A neutral C vacancy (site 2 of 2) in Ti6AlSiC4 in P-6m2 (48-atom cell) was studied in r2SCAN, where its DOS within ~0.4 eV of E_F equals 0.345 states/eV per atom.